First-principles data

| compound | case | theory | remark | result |
|---|---|---|---|---|
| polar orthorhombic (Pca21) Hf₀.₅Zr₀.₅O₂ with Sr on 3.12% of the cation sites and compensating vacancies on 1.56% of the O sites | (111) film at +3% biaxial strain, one quasi-random Zr16Hf15SrO63 cell | r²SCAN+rVV10 | not checked against measurements | lattice constant a 5.326 Å; lattice constant b 5.112 Å; lattice constant c 5.135 Å |
| cell of 16 MgO formula units in the NaCl structure with 8 Ca substituting for Mg | one quasi-random cell, stress-free, space group P1, pseudocubic axes a ≤ b ≤ c | GGA-PBEsol | not checked against measurements | lattice constant a 4.517 Å; lattice constant b 4.519 Å; lattice constant c 4.519 Å; volume per formula unit 23.06 Å³; largest deviation of a cell angle from 90° 0.2 degrees |